Calculated properties

BiTeO₄ (space group C2), Se atom occupying a Bi lattice site (site 3 of 3), 1 in 4 | PBEsol | lattice constant a: 12.76 Å | lattice constant b: 5.696 Å | lattice constant c: 10.31 Å | mean distance from the doped site to its 5 nearest neighbours: 2.048 Å | change in volume per atom: 1.633 %